DFT results

According to RPBE//r²SCAN+rVV10, the reaction O-H* + MoOCl4 → O-MoOCl3* + HCl (first ligand exchange) on α-cristobalite SiO₂(101) with single silanols (one OH per surface Si) at 4.9 per nm² (1.63 nm² cell) (remark: not checked against measurements) has an adsorption energy before reaction (negative if bound) of 0.29 eV, a reaction energy (from the separated reactants to the separated products) of 0.43 eV, a reaction energy (from the separated reactants to the separated products, at the best site found) of 0.29 eV, a reaction energy (from the separated reactants to the adsorbed products, before desorption) of 0.31 eV and a desorption energy of the gaseous product of 0.12 eV.

According to HSE06 hybrid DFT, N on O's site in amorphous InGaZnO4 (mean over 4 sites with 3 In + 1 Zn around the replaced O) (remark: a learned potential made the glass; not checked against measurements, and a related check on crystals missed) has a transition level above valence band (+1/-1) of 1.17 eV.

At the r2SCAN meta-GGA level, orthorhombic Pca2₁ HfO₂ ((001) film at -3% biaxial strain, single domain, axis 1 the long one and 3 along the polarization as counted from fluorite) (remark: not checked against measurements) shows a piezoelectric constant e33 of -0.32 C/m², a piezoelectric constant e31 of -0.78 C/m², a piezoelectric constant e32 of -1.55 C/m², a piezoelectric constant e15 of 0.00 C/m² and a piezoelectric constant e24 of 0.84 C/m².

At the HSE06 hybrid DFT level, Sb(Si)-Siᵢ in elemental silicon (Si) (charge 0, spin 1/2, about Cs symmetry, nucleus: Si with 4 Si at 2.29 to 2.44 Å, part of the defect, 3.05 Å from the atom with the most spin) (remark: the isotropic part lacks core polarization) shows a principal ²⁹Si hyperfine value (smallest in size) of -0.01 MHz, a principal ²⁹Si hyperfine value (middle in size) of 0.50 MHz and a principal ²⁹Si hyperfine value (largest in size) of -23.7 MHz.

According to RPBE ΔSCF on r²SCAN+rVV10 geometries, an N atom (bonded to 2 C and Zr, and to Ru of the surface; one of 3 alike) of intact adsorbed Zr(NMe2)4 on pristine Ru(0001) (coverage 0.99 per nm²) (remark: its lab check passed, but had no case like this) has a core-level N 1s binding energy (from the Fermi level, calibrated to one measured line) of 398.62 eV.

At the r²SCAN + Landauer transport level, the bcc Mo(110)/Si/bcc Mo(110) junction with 3.6 Si atoms per nm² (listed from the bottom up, close-packed rows parallel) (remark: this method missed its lab check on sharp joins of pure metals; an idealized interface) shows a specific resistance of 0.558 fΩ m², a mean electron reflection probability of 39.2 % and a Landauer conductance per area of 0.7033 ×10¹⁵ S/m².